DFT results

- tantalum tungsten nitride TaW3N4 (P-6m2), (11-20) facet, 4.3 Å thick film: DFT-HSE06 vacuum work function 4.04 eV
- lanthanum tungsten oxide La2W2O9 (P-1), point defect Cd_La (site 2 of 2), 1/4 substitution: DD-r2SCANH (remark: doubtful) calculated largest energy gap near the Fermi level 2.931 eV
- FeRh2Al8 intermetallic (Immm), (001) facet, 5.3 Å thick film: DFT-r2SCAN (remark: not the ground state; doubtful) magnetic moment per atom 0.08 μB/atom
- calcium manganese rhenium oxide Ca2Mn3ReO16 (Cm): r2SCAN+rVV10 mixing enthalpy with respect to P-3m1 CaMn2O8 and P-3m1 CaRe2O8 0.912 meV atom⁻¹
- MgTi2Sn intermetallic (P4/mmm), point defect V_Mg^0, relative to the pure elements, supercell of 32 atoms: DFT-PBEsol energy of formation 1.50 eV
- MgHfPtPd intermetallic (F-43m), (110) facet, 4.6 Å thick film: DFT-r2SCAN mean nearest-neighbor separation 2.638 angstrom, slab thickness between the outermost nuclei 2.768 angstrom, min. internuclear distance 2.579 angstrom
- calcium lead iodide Ca2PbI6 (P-31m), point defect V_Ca^0, supercell of 27 atoms: r2SCAN+rVV10 (remark: doubtful) net spin magnetisation per cell 0.249 μ_B, largest single-site spin moment (m_max) 0.038 μ_B
- CdIn4Sb4Se (Cm): PBE0 calculated largest energy gap near the Fermi level 0.940 eV, calculated energy gap between occupied and unoccupied states 0.940 eV
- chromium molybdenum germanide CrMo5Ge2 (P-4m2): SevenNet-l3i5 (machine-learned potential) isotropic aggregate VS 2.592 km/s, Debye temperature (elastic) 353.5 K
- Y5InAl4 intermetallic (P4/mmm), (110) facet, 10.1 Å thick film: DFT-HSE06 vacuum work function 3.32 eV
- scandium sodium niobium oxide ScNaNb2O7 (C2): DFT-PBEsol calculated energy gap 3.83 eV
- Zr3Fe2Rh intermetallic (P4/mmm), (110) facet, 9.0 Å thick film: DFT-HSE06 density of states within about 0.2 eV of the Fermi energy 0.454 states/eV per atom, spin polarization near the Fermi level 4.05 %, largest single-site spin moment (m_max) 2.779 μ_B